Simulation summary

At the DFT (PBEsol) level, the (110) face of Sc₂AsSb (P4/mmm, No. 123) (16.9 Å film) shows an electron work function of 4.45 eV.

According to PBEsol+SOC, the (10-10) face of MnAl₅ (P6₃22, No. 182) (4.1 Å film) has an electron work function of 4.34 eV.

According to DFT (PBEsol), the (11-20) face of V₂GaC MAX phase (4.4 Å film) has an electron work function of 4.23 eV.

At the DFT (r2SCAN) level, the (100) face of AgCuTeO (P4/nmm, No. 129) (7.5 Å film) shows an electron work function of 5.27 eV.

At the hybrid DFT (HSE06) level, the Bi_Te defect (next to 2 V and 1 Zr) in a sheet of ZrV₂Te₆ (1 in 18) (remark: doubtful) shows an electron work function of 5.22 eV.

At the HISS level, the (100) surface of TaNb2Mo3 (Cmm2) (9.6 Å film) shows an electron work function of 3.50 eV.

At the HSEsol level, the (100) face of LaRuNAs (P4/nmm, No. 129) (6.1 Å film) shows an electron work function of 3.38 eV.

At the DFT (r2SCAN) level, a slab model of the (001) surface of Nb₂W (about 10 Å thick, with Mo for the outermost Nb) shows an electron work function of 3.76 eV.

At the r2SCAN+SOC level, the (110) face of Hf₃CuC (Cmcm, No. 63) (12.6 Å film) shows an electron work function of 3.20 eV.

According to DFT (r2SCAN), a slab model of the (110) surface of IrRhZnSn (about 9 Å thick, with Co for the outermost Ir) (remark: doubtful) has an electron work function of 4.71 eV.

At the BEEF-vdW level, a slab model of the (110) surface of MnAu₈Cu₂ (about 8 Å thick (on the ordered crystal's own axes), with Hg for the outermost Au) shows an electron work function of 4.77 eV.

At the hybrid DFT (HSE06) level, a slab model of the (001) surface of Ta₃Mo (about 11 Å thick ({332} on the underlying cubic axes), with Nb for the outermost Ta) shows an electron work function of 3.86 eV.

At the v2-sregTM level, the (10-10) face of MgLaZn (P-62m, No. 189) (19.1 Å film) shows an electron work function of 2.83 eV.

At the DFT (r2SCAN) level, the (001) face of PdSbF₆ (Fm-3m, No. 225) (8.3 Å film) shows an electron work function of 6.63 eV.

At the r2SCAN+SOC level, the (110) face of AgSn₄Se₅ (I4/m, No. 87) (6.5 Å film) shows an electron work function of 4.50 eV.

At the hybrid DFT (HSE06) level, the (0001) face of Pd₃AuSn₂Sb₆ (R-3, No. 148) (7.5 Å film) (remark: doubtful: the k-mesh, or the interpolation on it, may be too coarse) shows an electron work function of 4.59 eV.